We ran GAM on a neutral bismuth vacancy defect (VBi) in Hf3Zr3GaBi2 (P-62m) (supercell size: 27 atoms) and found that its density of states within about 0.4 eV of the Fermi level is 0.654 states/eV per atom.